Computed values

DFT-r2SCAN run on amorphous InGaZnO4 of low density (4.75 g/cm³), O atom (bonded to 1 In, 1 Ga and 1 Zn; 3.17 Å from the defect) at an O vacancy holding one H (charge +1; as H on metal; the missing O was bonded to 2 In and 1 Ga; nearest metals Ga at 1.7 Å, In at 2.0 Å, In at 2.4 Å, Ga at 3.3 Å and Zn at 3.8 Å) (remark: such values missed their lab check; a learned potential made the glass) finished: ¹⁷O C_Q = 4.98 MHz, quadrupole asymmetry parameter η = 0.89
r²SCAN+rVV10 run on methylated a-SiO2 slab modeling SiOCH, bearing 2.8 Si-CH3 groups and 1.4 OH groups per nm², reaction [C3H8Si]H* + RuO4 → [C3H8Si]ORuO2(OH)* at a full inhibitor layer of (dimethylamino)trimethylsilane (bound by SiMe3(NMe2) + H* → SiC3H9* + C2H7N; 0.7 per nm²), 1.45 nm² cell (remark: not checked against measurements; an unconfirmed saddle; one patch of a glass that a learned potential made; the slab may have a lower form) finished: ETS relative to the separated reactants = 0.76 eV, ETS − EIS, with the adsorbed state as initial state (IS) = 1.36 eV
TASK on r²SCAN+rVV10 geometries run on 2H-phase WS2 (P63/mmc) with 1.56% Cl-for-S substitution (dopant concentration 5.7×10²⁰ cm⁻³), bulk layered crystal, periodic array of neutral dopants, at the undoped r2SCAN+rVV10 lattice, no spin-orbit coupling (remark: not checked against measurements; its carriers are neither clearly free nor bound) finished: mag. moment/dopant = 0.91 Bohr magnetons, spin magnetic moment at the Cl site = 0.04 Bohr magnetons, local magnetic moment on the neighbors of Cl = 0.62 Bohr magnetons
DFT-r2SCAN run on amorphous In-Ga-Zn oxide (In:Ga:Zn = 2:3:1), In atom (bonded to 5 O; 2.76 Å from the defect) at interstitial H (charge -1; as a hydroxyl; nearest metals Ga at 2.5 Å, Ga at 2.7 Å, In at 2.8 Å, In at 3.0 Å and Ga at 3.2 Å) (remark: not checked against measurements; a learned potential made the glass; it may ionize in a larger cell; metals trap two of the electrons, and in HSE06 such forms are almost never as stable as charge +1; without the cell's charged background, about 0.2 eV higher per unit of positive charge; with the core hole its sign may differ) finished: initial-state chemical shift of the In 1s binding energy from its mean in the defect-free film = -0.30 eV, ΔEB(In 1s, initial state) with respect to the same site in the defect-free cell = -0.44 eV
optB88-vdW//rev-vdW-DF2 run on reaction MoCp(CO)2(NO)* → Mo(CO)2(NO)* + (Cp)* on Mo(110) precovered with 11.4 H per nm², 1.75 nm² cell (remark: the same calculation in rev-vdW-DF2 missed its lab check on clean surfaces' barriers; DFT didn't follow the whole path; the clean surface's value is doubtful) finished: ΔΔE_TS (covered − clean, each vs. gas phase) = 2.44 eV
ωB97M-V/SMD//B3LYP-D4 run on H3O⁺-mediated Al–O bond hydrolysis in Al(OH)2(H2O)–OAl(OH)2(H2O) (Al2O3 cluster model) in aqueous solution, 3 further explicit waters, etchant at 1 mol/L, hydrolysis (remark: this method missed its lab check; includes the metal's uptake of water; the metal may hold too few waters; forms with a further bridge, which can be much lower, were left out) finished: free energy of the pre-reaction complex with respect to the isolated reactants at 25 °C = -46.8 kJ/mol, Gibbs free energy of activation for Al–O bond cleavage at 25 °C relative to the separated reactants = 8.1 kJ/mol, Gibbs free energy of the product complex relative to the separated reactants at 25 °C = -7.1 kJ/mol
DFT-HSE06 run on polar o-phase of HfO2 (space group Pca2_1) doped with Ta at 12.5% of cation sites and charge-balanced by vacancies on 3.12% of cation sites, stress-free, one quasi-random Hf27Ta4O64 cell finished: ⟨ε^S⟩, static relative permittivity = 22.9, static relative permittivity εr along the long axis a at constant strain = 19.7, b-axis static k value at fixed strain = 25.5, εc at fixed strain (static, polar axis) = 23.6
rev-vdW-DF2//r²SCAN+rVV10 run on β-Si3N4(0001) with 6.0 Cl and 6.0 NH per nm², Mo(CO)6 adsorbed, 1.50 nm² cell (remark: not checked against measurements) finished: molecular E_ads, negative for exothermic adsorption = -0.32 eV